Ta(NMe2)5 adsorbed on a free monolayer of MoS2 (molecularly adsorbed at 0.72 per nm²) was studied in HSE06-D3//r²SCAN+rVV10 (remark: not checked against measurements), where its adsorption energy (negative if bound) equals -1.14 eV. Within DFT-HSE06, H_i defect in amorphous In-Ga oxide, cation ratio In:Ga = 1:2 (site average) (remark: a learned potential made the glass; not checked against measurements; leaves out levels buried in the valence band, so may be too shallow; some of its traps are shallow in r2SCAN, and may ionise in a larger cell) is found to have a filled Kohn-Sham defect level relative to the conduction band minimum (charge -1, as a hydroxyl beside two trapped electrons) of -1.29 eV. Within ωB97M-V//r²SCAN+rVV10, the reaction Hf(NMe2)3* → Hf(NMe2)2* + NMe2* (further dissociation; following Hf(NMe2)4 → Hf(NMe2)3* + NMe2*; the grafted Hf is bonded to one N of the surface) on bare beta-Si3N4(0001) (surface cell area 1.50 nm²) (remark: not checked against measurements; other bonds change too; the initial surface has a lower form) is found to have a reaction energy, E(products) − E(reactants) of 0.90 eV. Within DFT-HSE06, L21 Ni2NbGa (DFT-r2SCAN optimised crystal structure) (remark: the lattice has imaginary phonons at 295 K in one or more functionals) is found to have a product of bulk resistivity and electron mean free path, ρ₀λ, for constant mean free path of 13.6 ×10⁻¹⁶ Ω m². Within DFT-HSE06, interstitial F in bixbyite In2O3 [Ia-3] (with the pure elements as reservoirs) (remark: a lower state may be missing; not checked against measurements) is found to have a midgap formation energy of -0.36 eV, a favoured charge state with the Fermi energy at the middle of the band gap of -1 e, a formation energy in the +1 charge state with the Fermi level at the valence band maximum of -0.23 eV, a formation energy in the 0 charge state with the Fermi level at the valence band maximum of 0.09 eV and a formation energy in the -1 charge state with the Fermi level at the valence band maximum of 0.94 eV. A Zn atom (bonded to 4 O at 1.93 to 2.03 Å) in amorphous In-Ga-Zn oxide (In:Ga:Zn = 5:1:3) (defect-free, quenched sample 4) was studied in r²SCAN with semicore states (remark: such values missed their lab check; a learned potential made the glass), where its ⁶⁷Zn NQCC (C_Q) equals 21.7 MHz. Within r²SCAN+rVV10, the etch step (*O)(*Si)(*SiH)SiF + HF(g) + H2O(g) → (*O)(*SiH)SiF2 + *SiH + H2O(g) (HF breaking the Si-Si back bond, with H2O as the proton's relay; O inserted in one of its back bonds) on Si(100)-(2×1), with one H on each dimer atom (1.18 nm² cell) (remark: this method missed its lab check on barriers; a higher saddle may lie on the way; the saddle covers only a later part of the step; the saddle covers only part of the step) is found to have a reverse activation barrier with respect to the adsorbed final state of 1.87 eV. The band of the rock of CH3 bonded to Si (mixed with the antisymmetric Si-C stretch of CH3 bonded to Si; the 3rd highest in wavenumber of 3 such; 3 modes per cell) at the reacting site after the step Ge-H* + SiMe3(NMe2) → Ge-SiMe3* + HNMe2 on (2×1)-reconstructed Ge(100) surface with each dimer atom capped by a single H (1.3 nm² supercell) was studied in DFT-PBEsol (remark: not checked against measurements; the product may have lower forms; rough, from few k-points), where its integrated IR absorption intensity per cell, summed over both in-plane polarisations equals 28 km/mol. Cl on S's site next to a vacancy of S in 2H-WS2 [P63/mmc] (2H polytype, at the measured lattice, charge +1, atom: Cl with 3 W at 2.43 Å, part of the defect) was studied in PBEsol ΔSCF on r²SCAN geometries (remark: such values missed their lab check, which had only other elements), where its Cl 2p core-level shift with respect to Cl_S in the +1 charge state equals 0.02 eV. fcc Cu(110) surface with one Ti adatom per surface cell (periodic surface cell of 108 Å²) was studied in PBEsol + Boltzmann transport (remark: the same calculation in r2SCAN missed its lab check; a lower electronic state was found but not used), where its surface diffuseness 1 − p (0 = fully specular) equals 0.474, its resistivity size-effect coefficient per surface, Δρ × t, thick-film limit, average over current directions equals 6.22 μΩ cm nm, its thickness-normalised excess resistivity Δρ·d for one surface of a thick film, current in the [1-10] direction equals 4.84 μΩ cm nm, its thickness-normalised excess resistivity Δρ·d for one surface of a thick film, current in the [001] direction equals 7.60 μΩ cm nm, its σ_diff per defect equals 39.4 Å² and its increase in ρt over the clean surface, normalized to 1 defect per nm² equals 5.16 μΩ cm nm. Within DFT-r2SCAN, an O atom (neighbours Ga at 1.88 Å (which has 4 O), Ga at 1.92 Å (5 O), In at 2.11 Å (4 O); 3.41 Å from the defect) at an O vacancy (charge 0; the missing O was bonded to 2 In and 2 Zn; nearest metals In at 1.8 Å, In at 2.2 Å, Zn at 2.5 Å and Zn at 2.6 Å) in amorphous InGaZnO4 of low density (5.24 g/cm³) (remark: such values missed their lab check; a learned potential made the glass) is found to have a ¹⁷O quadrupole coupling constant (C_Q) of 3.36 MHz and an electric-field-gradient (EFG) asymmetry η of 0.78. one Ag atom on free-standing monolayer 1H-WSe2 with two neighbouring Se vacancies in the upper face was studied in rev-vdW-DF2 on r²SCAN+rVV10 geometries (remark: not checked against measurements), where its activation energy for passing through the sheet from above, starting from the landing site equals 4.26 eV and its crossing barrier from the lower face to the upper face, with the landed adatom as initial state equals 2.59 eV. A Si atom (bonded to 3 Cl and Si; one of 2 alike) of intact adsorbed Si2Cl6 on clean α-Al2O3(0001) slab (θ = 0.73 nm⁻²) was studied in HSE06 ΔSCF on r²SCAN+rVV10 geometries (remark: not checked against measurements; at best metastable, as a reacted form is lower), where its Si 2p3/2 BE shift (reference: Si attached to Si and 3 Cl in Si2Cl6 vapor) equals 0.04 eV. An O atom (bonded to 1 Ga and 3 Zn; to 1 Ga and 2 Zn without the defect; 2.58 Å from the defect) at an O vacancy (charge +2; the missing O was bonded to 1 In, 1 Ga and 2 Zn; nearest metals Zn at 1.8 Å, In at 2.3 Å, Zn at 2.5 Å, Zn at 3.0 Å and Ga at 3.1 Å) in amorphous In-Ga-Zn oxide (In:Ga:Zn = 1:1:2) was studied in LAK on r²SCAN geometries (remark: such values missed their lab check; a learned potential made the glass; includes a lasting rearrangement of the glass; the sign means little, as η is near 1), where its ¹⁷O quadrupole coupling constant (C_Q) equals 1.07 MHz. Within r²SCAN+rVV10, Ga-doped wurtzite Al0.67Sc0.33N with Ga on 8.33% of cation sites (+1% biaxially strained (0001) film, disorder represented by a single Al28Sc16Ga4N48 SQS, concerted polarization flip through the flat-layered hexagonal structure) is found to have a volume per cation site (TS) of 21.09 Å^3, a c/a at the transition state of 1.357 and a theoretical band gap (at the transition state) of 1.86 eV. aqueous Ga-As scission with OH⁻ as the etching species (Ga(OH)2(H2O)-AsH2 cluster for GaAs) (explicit solvation by 4 extra waters, 1 molar etchant, hydrolytic mechanism) was studied in ωB97M-V/SMD//B3LYP-D4 (remark: this method missed its lab check; rough, as its top isn't a saddle; the metal has fewer neighbors than in many solids, so may react far more easily than its film; the metal may hold too few waters; ωB97M-V's barriers on metals are below measured ones), where its ΔG‡(25 °C, largest rise from reactants or any earlier minimum) equals 82.5 kJ/mol and its log10(k_Eyring/s⁻¹) per bond at 25 °C with 1 mol/L etchant equals -1.7.